- wurtzite zinc telluride, ε_biax = -3.6% in the (0001) plane: DFT-PBEsol out-of-plane strain ε⊥ for the (0001) orientation 2.093 %
- GeSiC2 (space group R3m, #160), ε_biax = +2% in the (0001) plane: DFT-PBEsol out-of-plane strain ε⊥ for the (0001) orientation -0.345 %
- delafossite copper gallium oxide, ε_biax = +1% in the (0001) plane: DFT-PBEsol out-of-plane strain ε⊥ for the (0001) orientation -0.431 %
- 2H-tin disulfide, ε_biax = +1.6% in the (0001) plane: PBE+D3(BJ) (remark: doubtful) out-of-plane strain ε⊥ for the (0001) orientation -1.328 %
- wurtzite indium nitride, ε_biax = +2.4% in the (0001) plane: DFT-PBEsol out-of-plane strain ε⊥ for the (0001) orientation -1.980 %
- zinc silicon nitride (ZnSiN2) (space group R-3m, #166), ε_biax = -0.8% in the (0001) plane: DFT-PBEsol out-of-plane strain ε⊥ for the (0001) orientation 0.315 %
- InAlN2 (space group R-3m, #166), ε_biax = +2% in the (0001) plane: DFT-PBEsol out-of-plane strain ε⊥ for the (0001) orientation -0.788 %
- Zn2STe (space group P3m1), -2% biaxial strain in the (0001) plane: DFT-PBEsol out-of-plane strain ε⊥ for the (0001) orientation 1.197 %
- wurtzite ZnS (space group P63mc), +2.25% biaxial strain in the (0001) plane: DFT-PBEsol out-of-plane strain ε⊥ for the (0001) orientation -1.377 %
- hcp zinc, ε_biax = +2.4% in the (0001) plane: DFT-PBEsol out-of-plane strain ε⊥ for the (0001) orientation -2.945 %
- RbYS2 (space group R-3m, #166), ε_biax = +0.8% in the (0001) plane: DFT-PBEsol out-of-plane strain ε⊥ for the (0001) orientation -0.505 %
- 2H-SiGe, ε_biax = -1.6% in the (0001) plane: DFT-r2SCAN out-of-plane strain ε⊥ for the (0001) orientation 0.448 %
- wurtzite magnesium selenide, ε_biax = +1% in the (0001) plane: DFT-PBEsol out-of-plane strain ε⊥ for the (0001) orientation -1.073 %
- CaMg2Sb2 (space group P-3m1, #164), ε_biax = -1.5% in the (0001) plane: DFT-PBEsol out-of-plane strain ε⊥ for the (0001) orientation 1.001 %
- CdCl2-type CdBr2 (space group R-3m), +1.2% biaxial strain in the (0001) plane: rev-vdW-DF2 out-of-plane strain ε⊥ for the (0001) orientation -1.000 %
- δ′-niobium nitride (space group P6_3/mmc, #194), ε_biax = +1% in the (0001) plane: DFT-PBEsol out-of-plane strain ε⊥ for the (0001) orientation -0.541 %
- Zn2SSe (space group P3m1, #156), ε_biax = -0.8% in the (0001) plane: DFT-PBEsol out-of-plane strain ε⊥ for the (0001) orientation 0.505 %
- MgZnSe2 (space group P3m1, #156), ε_biax = -1.5% in the (0001) plane: DFT-PBEsol out-of-plane strain ε⊥ for the (0001) orientation 1.151 %
- β-SrCN2 (space group R-3m), +0.8% biaxial strain in the (0001) plane: DFT-PBEsol out-of-plane strain ε⊥ for the (0001) orientation -0.528 %
- hexagonal gallium nitride, ε_biax = +0.75% in the (0001) plane: DFT-PBEsol (remark: doubtful) out-of-plane strain ε⊥ for the (0001) orientation -0.384 %
- rhombohedral potassium niobate, ε_biax = -2.25% in the (0001) plane: DFT-PBEsol out-of-plane strain ε⊥ for the (0001) orientation 1.566 %
- MgZnO2 (space group P3m1, #156), ε_biax = -0.75% in the (0001) plane: DFT-PBEsol out-of-plane strain ε⊥ for the (0001) orientation 0.855 %
- hexagonal diamond Si (space group P63/mmc), +2% biaxial strain in the (0001) plane: DFT-r2SCAN out-of-plane strain ε⊥ for the (0001) orientation -0.563 %
- AlBNP (space group P3m1, #156), ε_biax = +1.6% in the (0001) plane: DFT-PBEsol out-of-plane strain ε⊥ for the (0001) orientation -0.489 %